Computed values

Task: estimate the LDA result for Cu2CdTiSeS3 (P1).
Answer: hole mass (harmonic mean over directions) 0.909 m_e

Task: estimate the HSE06 result for Rb2CoF6 (No. 225) (-1.2% [001] uniaxial strain).
Answer: largest spin moment on one atom 1.010 μB

Task: estimate the r²SCAN result for ordered Mg0.5Zn0.5O (No. 156) (+3% uniaxial deformation along [11-20], cell otherwise fixed).
Answer: mean distance to the nearest neighbour 1.991 Å, shortest distance from Mg to its first shell of neighbours 1.982 Å and longest distance from Mg to its first shell of neighbours 2.000 Å

Task: estimate the r²SCAN result for CaAl2Po4 (I422).
Answer: volume 35 Å³/atom

Q: What does EAM (force field) give for CuAg (No. 51)?
A: The lowest optical phonon at the zone centre (negative if imaginary) is 78.15 cm⁻¹.

Q: What does r²SCAN give for Ti2Ga (No. 63) (shear strain of +1.5% between the [001] and [100] directions)?
A: The energy relative to the unstrained cell is 1.118 meV/atom and the shear stress is 1.456 GPa.

Task: estimate the rSCAN result for GaAl5N5Sb (P3m1) (remark: doubtful: it includes the strain energy of another functional's geometry).
Answer: energy of formation -1.3 eV/atom

Task: estimate the PET-OMat-S (machine-learned potential) result for Ba2AlP2 (No. 36).
Answer: energy of formation -0.9 eV/atom

Task: estimate the rVV10 result for NbSTe (No. 8) (remark: doubtful: the average over energy may be far from the value at the Fermi level itself, and can even change the other way).
Answer: density of states within about 0.4 eV of the Fermi level 0.731 states/eV per atom

Q: What does r²SCAN give for Zr2SiC (No. 194)?
A: The lattice constant a is 3.325 Å, the lattice constant c is 13.56 Å, the density is 5.695 g/cm³ and the mean distance to the nearest neighbour is 2.446 Å.

Task: estimate the HSE06 result for SrMg2Ir4Si4 (I-42m).
Answer: density of states within about 0.4 eV of the Fermi level 0.320 states/eV per atom

Q: What does MACE-MPA-0 (machine-learned potential) give for PdAgCuO4 (No. 74) (biaxial ε∥ = +1%, (001) plane)?
A: The volume is 12 Å³/atom.

Q: What does LDA give for K2Na2PoTe (No. 129)?
A: The elastic constant C33 is 31.75 GPa, the elastic constant C44 is 9.05 GPa, the Poisson's ratio (Hill average) is 0.285, the longitudinal speed of sound in a polycrystal is 2.994 km/s, the transverse speed of sound in a polycrystal is 1.643 km/s and the elastic Debye temperature is 169.7 K.

Task: estimate the rVV10 result for CH4N2S (P21212) (at 0.5 GPa).
Answer: volume 10 Å³/atom

Task: estimate the HSEsol+SOC result for Lu2Ir5B4 (No. 69).
Answer: density of states within about 0.4 eV of the Fermi level 0.205 states/eV per atom

Task: estimate the vdW-DF-C09 result for Au2InBi (No. 123).
Answer: density of states within about 0.2 eV of the Fermi level 0.435 states/eV per atom and mean Fermi velocity 9.911 10⁵ m/s

Task: estimate the GGA-PBEsol result for Ru2Co8Ni (No. 12).
Answer: volume 11 Å³/atom

Task: estimate the r²SCAN result for Pb3Zn4S3Te4 (No. 160).
Answer: energy of formation -0.5 eV/atom

Task: estimate the r²SCAN+rVV10 result for SiTe2 (No. 194).
Answer: energy relative to the octahedral (1T) structure 249.0 meV/atom

Task: estimate the HSE06 result for HfZr2N (Cmmm).
Answer: calculated band gap 0.0 eV

Task: estimate the GGA-PBEsol result for YRuPd (Imma).
Answer: energy of formation -0.5 eV/atom

Q: What does vdW-DF-cx give for C8H12S4 (No. 2)?
A: The volume is 11 Å³/atom.

Task: estimate the WC result for Sc4AuNi2Zn (No. 166).
Answer: density of states within about 0.2 eV of the Fermi level 0.779 states/eV per atom

Task: estimate the PET-OMAD-S (machine-learned potential) result for BeCu2PbSe4 (No. 121).
Answer: shear modulus (Hill average) 22.00 GPa, Young's modulus (Hill average) 58.88 GPa, elastic constant C11 82.08 GPa, elastic constant C12 50.36 GPa, elastic constant C13 52.29 GPa and elastic constant C33 71.92 GPa